Computed values

At the r2SCAN molecular dynamics level, one impact of a neutral 25 eV Ar atom on hydroxylated monoclinic HfO2(-111), with 2.3 terminal OH, 2.3 bridging OH and 2.3 H2O per nm² (incident along the normal, on a line that passes 1.16 Å from H 0.2 Å above the top and 1.18 Å from O 0.3 Å below the top, slab at 0 K) (remark: the total energy wasn't well conserved; one trajectory, not a mean) shows a final E_k(remaining atoms) at t = 477 fs of 5.13 eV, a final ΔE_pot (t = 477 fs) of 6.88 eV and an energy dissipated by the damping representing the surrounding solid by the end of the 477 fs run of 7.23 eV.

At the HISS level, Ru_i in 4H-silicon carbide (No. 186) (net spin 0 μB at charge +2 and 1 μB at charge +1) (remark: such values missed their lab check) shows an emission FWHM at 0 K for electron capture in charge state +2 of 0.34 eV and a photoluminescence linewidth at 0 K for recombination of a valence-band hole with the defect in charge state +1 of 0.45 eV.

At the LAK on r2SCAN geometries level, the Fd-3m silicon host with vanadium impurities at 3.12% occupancy of the Si site (1.5×10²¹ cm⁻³) (periodic array of neutral dopants, at the undoped r2SCAN lattice, no spin-orbit coupling) (remark: not checked against measurements; its carriers are neither clearly free nor bound) shows a dopant-induced energy shift of the lowest level arising from conduction-band-edge splitting in the majority-spin channel of 0.106 eV, a spectral weight of the lowest majority-spin level of the split conduction band minimum of 60 %, a 2nd-lowest majority-spin CBM sublevel shift (doped minus undoped) of 0.541 eV and a majority-spin spectral weight of the second-lowest level of the split bottom of the conduction band of 25 %.

According to HSE06 hybrid DFT, O_i point defect near the interface of a-Al2O3 on a-In3GaZn2O8 (0.3 Å into the amorphous Al2O3 from interface 1, bonded to 3 Al at charge 0, bonded to 3 Al + 1 In at charge -2) (remark: one site in one model; one charge is only metastable; the defect moves or rebonds away from this site; its depth differs with its charge; this method missed its lab check; includes rebonding) has a total mass-weighted displacement, 0/-1 of 14.7 amu^½ Å.